First-principles data

monoclinic AlGaB$_4$N$_6$ in Pm, No. 6 (1 + 1 superlattice) was studied in MACE-MPA-0 (machine-learned potential), where its bulk modulus B equals 279 GPa.